DFT results

When Sr₂AuSb in Fm-3m (carriers: electrons, level: amset, length: 16, thickness: 5, oxide: 1, gates: 2, supply: 0.7, off: -8) is calculated with r2SCAN meta-GGA, the electron mobility μe in the channel direction is 344 cm² V⁻¹ s⁻¹ and the polar optical phonon scattering rate of channel electrons is 21.5 per ps.